Simulation summary

KHf3O2 [Immm, #71] by r2SCAN+D3(BJ) (remark: doubtful: it includes the strain energy of another functional's geometry) => formation energy -1.31 eV per atom
RuBi2O6 [C2/m, #12], ε_biax = -1.6% in the (100) plane by SevenNet-0 (machine-learned potential) => volume 13.7 Å³ per atom
Ag4C4N4Te3S [Pm], +4.5% biaxial strain in the (001) plane, other dimensions held by r2SCAN => median energy of the optical transitions 5.624 eV
Mg2HfZrRh2Ga2 [P-4m2, #115], P-4m2 ordered phase, 33% dissimilar pairs by PBEsol => density of states within about 0.4 eV of the Fermi level 0.417 states/eV per atom